trigonal InGaN2 (indium gallium nitride) (P3m1), (11-20) slab, 5.0 Å thick layer by DFT (PBEsol) -> electron affinity 4.7 eV
NaCl-type lithium bromide(001) surface, 8.1 Å thick layer by revPBE+D3(BJ) -> electron affinity 1.5 eV
trigonal InGaAs2 (indium gallium arsenide) (P3m1), (11-20) slab, 4.2 Å thick layer by DFT (PBE) -> electron affinity 3.6 eV
tetragonal K2BrI(110) surface (P4/mmm), 14.8 Å thick layer by DFT (r2SCAN) -> electron affinity 1.5 eV
CdTiCl6 (cadmium titanium chloride), niobium replacing titanium in a sheet, substitution level 1/4 by DFT (PBE) -> electron affinity 5.6 eV
monoclinic In3AlGaAs5 (indium aluminum gallium arsenide) (Cm), (010) slab, 6.3 Å thick layer by DFT (PBEsol) -> electron affinity 4.7 eV
trigonal InGa2AsSb2(11-20) surface (P3m1), 8.6 Å thick layer by hybrid DFT (HSE06) -> electron affinity 3.7 eV
orthorhombic Ga5P2As3(100) surface (Imm2), 5.9 Å thick layer by PBEsol+D3 -> electron affinity 4.9 eV